Task: estimate the r2SCAN+rVV10 result for an isolated Ta adatom on Cu(100) under 3% biaxial tensile strain (remark: functionals disagree on its spin).
Answer: closest Cu separation at the diffusion saddle point (lowest-barrier hop) 2.31 Å, z_TS − z_top(clean) for the lowest-barrier hop 1.42 Å, q_Bader at the saddle point of the easiest hop 0.73 e and size of the adatom's Hirshfeld spin moment at the activated state of the easiest hop 1.52 μ_B